According to ωB97X, a neutral vacant Tl site (Va_Tl) (10-fold site) in tetragonal Tl3CoCl5 (I4/mcm, #140) (36-atom supercell) has a net spin moment of the cell of 13 μB.
At the HSE06 level, a neutral As-on-In antisite (As_In) (site 1 of 4) in rhombohedral In4GaAsSb4 (R3m, #160) (30-atom cell, μi = μi(pure element)) (remark: doubtful: it includes the strain energy of another functional's geometry) shows a defect formation energy of 1.66 eV.
At the WC level, D019 Fe3Sn shows a density of states within about 0.4 eV of the Fermi level of 0.760 states/eV per atom, a spin polarisation near the Fermi level of -16.63 % and a largest spin moment on one atom of 2.270 μB. When Fe3Sn (P63/mmc) is measured, the ordered moment is 2.27 μB (D0_19, for Fe, 77 K).
At the r²SCAN+SOC level, Tl substituting for Ga in Hf4ZnGa (P4/mcc) (1 in 4) shows a density of states within about 0.4 eV of the Fermi level of 1.045 states/eV per atom.
According to PET-OMat-S (machine-learned potential), Hf at the Y position (Hf_Y) (8-fold site) in orthorhombic Y3SbO7 (Cmcm, #63) (site fraction 1/12) has a substitution energy of 0.88 eV.
According to HLE17, the (100) facet of tetragonal AgBiF4 (I4_1md, #109) (11.5-Å-thick slab) has an ionization potential of 7.90 eV.
At the LDA level, a neutral vacant Mg site (Va_Mg) (site 4 of 4) in trigonal Mg7In4Sn (P-3m1, #164) (48-atom supercell) shows a density of states within about 0.4 eV of the Fermi level of 0.378 states/eV per atom.
According to r²SCAN, Zn at the In position (Zn_In) in orthorhombic Cu2InAlO4 (Imm2, #44) (site fraction 1/4) has a lattice constant a of 3.018 Å, a lattice constant b of 22.69 Å, a lattice constant c of 5.378 Å, a mean distance from the doped site to its 6 nearest neighbours of 2.110 Å and a change in volume per atom of -2.142 %.